formula  case  method  remark  result
Si(111):OH (one OH bound to each first-layer Si)  etch step (*Si)3Si(OH) + HCl(g) → (*Si)2SiCl(OH) + *SiH (HCl breaking the Si-Si back bond), 1.15 nm² supercell  RPBE//r2SCAN+rVV10  r2SCAN+rVV10 missed its lab check on barriers; a higher saddle may lie on the way; a lower path may exist; the saddle covers only a later part of the step; the saddle covers only part of the step  reverse activation energy 0.95 eV
Ge(110):H (1 H per top Ge)  etch step (*Ge)(*GeH)GeCl2 + HCl(g) → (*Ge)GeCl3 + *GeH2 (HCl breaking the Ge-Ge chain bond; once the site has reacted with 1 HCl), 1.36 nm² supercell  r2SCAN+rVV10  this method missed its lab check on barriers; a higher saddle may lie on the way; other bonds change too; the saddle covers only a later part of the step; the saddle covers only part of the step  reverse activation energy 1.17 eV
a-Si3N4 with 4.3 NH2/nm² and 4.3 NH/nm²  etch step (*N)2(*NH)Si(NH2) + HF(g) + NH3(g) → (*N)2SiF(NH2)···*NH2 + NH3(g) (HF adding across the Si-N back bond (to *NH), with NH3 as the proton's relay), at the Si starting from N at 1.71, 1.71, 1.81 and 1.85 Å, 1.16 nm² surface cell  HSE06-D3(BJ)//r2SCAN+rVV10  r2SCAN+rVV10 missed its lab check on barriers; a higher saddle may lie on the way; a lower path may exist; its edge-sharing tetrahedra may be unusually reactive; one patch of a glass that a learned potential made; one site of one small amorphous model; other bonds change too; the saddle covers only a later part of the step; the saddle covers only part of the step; the surface is metastable, as it has a lower form  backward barrier from the surface-bound products 2.83 eV
bare Ir(111) surface  reaction Ru(EtCp)2 → C14H17Ru* + H* (dissociative adsorption), surface cell area 1.02 nm²  r2SCAN+rVV10  this method missed its lab check on barriers; a lower path may exist; other bonds change too; the product has a lower form  reverse activation energy 0.65 eV